Computed values

With r²SCAN, we obtain for the screw-oriented perfect dislocation in ZnTe [F-43m, no. 216] (Burgers vector 1/2⟨110⟩, line along ⟨110⟩, core structure: shuffle set, in the middle of a six-membered ring, dipole array with cores 21 Å apart) (remark: this method missed its lab check) a relative core energy ΔE_core (vs the r2SCAN ground-state core) of 0.010 eV/Å.
With r²SCAN, we obtain for the screw-oriented perfect dislocation in BP [F-43m, no. 216] (Burgers vector 1/2⟨110⟩, line along ⟨110⟩, core structure: glide set, reconstructed with a double period, dipole array with cores 16 Å apart) (remark: this method missed its lab check; the lowest core is split in two, so its energy depends on the cell) a relative core energy ΔE_core (vs the r2SCAN ground-state core) of 0.095 eV/Å.
Calculations on the screw-oriented perfect dislocation in AlAs [F-43m, no. 216] (Burgers vector 1/2⟨110⟩, line along ⟨110⟩, core structure: glide set, reconstructed with a double period, dipole array with cores 20 Å apart) with r²SCAN (remark: this method missed its lab check) yield a relative core energy ΔE_core (vs the r2SCAN ground-state core) of 0.029 eV/Å.
With dielectric-dependent r2SCAN hybrid on r2SCAN geometries, we obtain for the screw-oriented perfect dislocation in AlP [F-43m, no. 216] (Burgers vector 1/2⟨110⟩, line along ⟨110⟩, core structure: glide set, reconstructed with a double period, dipole array with cores 19 Å apart) (remark: the same calculation in r2SCAN missed its lab check) a relative core energy ΔE_core (vs the r2SCAN ground-state core) of 0.042 eV/Å.
Calculations on the threading screw dislocation (TSD) in AlN [P6_3mc, no. 186] (Burgers vector [0001], line along [0001], core structure: double 6 ring, with bonds between like atoms, dipole array with cores 19 Å apart) with r²SCAN (remark: this method missed its lab check) yield a relative core energy ΔE_core (vs the r2SCAN ground-state core) of 0.289 eV/Å.
With HSE06 on r2SCAN geometries, we obtain for the 90° Shockley partial in C [Fd-3m] (Burgers vector 1/6⟨112⟩, line along ⟨110⟩, glide plane (111), core structure: glide set, with the single-period reconstruction, dipole array with cores 12 Å apart) (remark: the same calculation in r2SCAN missed its lab check) a relative core energy ΔE_core (vs the r2SCAN ground-state core) of 0.228 eV/Å.
With HSE06 on r2SCAN geometries, we obtain for the perfect screw dislocation in BAs [F-43m] (Burgers vector 1/2⟨110⟩, line along ⟨110⟩, core structure: glide set, reconstructed with a double period, dipole array with cores 17 Å apart) (remark: the same calculation in r2SCAN missed its lab check; the lowest core is split in two, so its energy depends on the cell) a relative core energy ΔE_core (vs the r2SCAN ground-state core) of 0.096 eV/Å.
With HSE06 on r2SCAN geometries, we obtain for the 90° partial dislocation of Shockley type in ZnSe [F-43m, no. 216] (Burgers vector 1/6⟨112⟩, line along ⟨110⟩, glide plane (111), core structure: glide set, unreconstructed, dipole array with cores 19 Å apart) (remark: the same calculation in r2SCAN missed its lab check; the structures' cores lie at unlike spacings) a ΔE_core per unit dislocation length, referenced to the structure most stable in r2SCAN, averaged over the Se-core and Zn-core dislocations of 0.005 eV/Å.
With r²SCAN, we obtain for the screw-oriented perfect dislocation in GaSb [F-43m, no. 216] (Burgers vector 1/2⟨110⟩, line along ⟨110⟩, core structure: shuffle set, in the middle of a six-membered ring, dipole array with cores 21 Å apart) (remark: this method missed its lab check; the lowest core is split in two, so its energy depends on the cell) a relative core energy ΔE_core (vs the r2SCAN ground-state core) of 0.103 eV/Å.
Calculations on the pure edge threading dislocation with b = 1/3⟨11-20⟩ in GaN [P6_3mc, no. 186] (Burgers vector 1/3⟨11-20⟩, line along [0001], glide plane (1-100), core structure: 8 ring, dipole array with cores 18 Å apart) with HSE06 on r2SCAN geometries (remark: the same calculation in r2SCAN missed its lab check) yield a relative core energy ΔE_core (vs the r2SCAN ground-state core) of 0.137 eV/Å.
With HSE06 on r2SCAN geometries, we obtain for the threading screw dislocation (TSD) in InN [P6_3mc, no. 186] (Burgers vector [0001], line along [0001], core structure: double 6 ring, with its middle columns unbonded, dipole array with cores 21 Å apart) (remark: the same calculation in r2SCAN missed its lab check; the cell has little or no gap, so it may not be converged) a relative core energy ΔE_core (vs the r2SCAN ground-state core) of 0.469 eV/Å.
Calculations on the screw-oriented perfect dislocation in Ge [Fd-3m, no. 227] (Burgers vector 1/2⟨110⟩, line along ⟨110⟩, core structure: shuffle set, in the middle of a six-membered ring, dipole array with cores 19 Å apart) with dielectric-dependent r2SCAN hybrid on r2SCAN geometries (remark: the same calculation in r2SCAN missed its lab check; the cell has little or no gap, so it may not be converged; an electronic state is unsure; the lowest core is split in two, so its energy depends on the cell) yield a relative core energy ΔE_core (vs the r2SCAN ground-state core) of 0.209 eV/Å.
Calculations on the screw-oriented perfect dislocation in GaAs [F-43m, no. 216] (Burgers vector 1/2⟨110⟩, line along ⟨110⟩, core structure: shuffle set, in the middle of a six-membered ring, dipole array with cores 20 Å apart) with dielectric-dependent r2SCAN hybrid on r2SCAN geometries (remark: the same calculation in r2SCAN missed its lab check) yield a relative core energy ΔE_core (vs the r2SCAN ground-state core) of 0.038 eV/Å.
With HSE06 on r2SCAN geometries, we obtain for the screw-oriented perfect dislocation in SiC [F-43m, no. 216] (Burgers vector 1/2⟨110⟩, line along ⟨110⟩, core structure: glide set, reconstructed with a double period, dipole array with cores 15 Å apart) (remark: the same calculation in r2SCAN missed its lab check; the lowest core is split in two, so its energy depends on the cell) a relative core energy ΔE_core (vs the r2SCAN ground-state core) of 0.061 eV/Å.
Calculations on the 90° partial dislocation of Shockley type in InP [F-43m, no. 216] (Burgers vector 1/6⟨112⟩, line along ⟨110⟩, glide plane (111), core structure: glide set, with the single-period reconstruction, dipole array with cores 20 Å apart) with r²SCAN (remark: this method missed its lab check) yield a ΔE_core per unit dislocation length, referenced to the structure most stable in r2SCAN, averaged over the In-core and P-core dislocations of 0.029 eV/Å.
Calculations on the 90° partial dislocation of Shockley type in CdTe [F-43m, no. 216] (Burgers vector 1/6⟨112⟩, line along ⟨110⟩, glide plane (111), core structure: glide set, unreconstructed, dipole array with cores 22 Å apart) with dielectric-dependent r2SCAN hybrid on r2SCAN geometries (remark: the same calculation in r2SCAN missed its lab check; the cell has little or no gap, so it may not be converged; the structures' cores lie at unlike spacings) yield a ΔE_core per unit dislocation length, referenced to the structure most stable in r2SCAN, averaged over the Cd-core and Te-core dislocations of 0.005 eV/Å.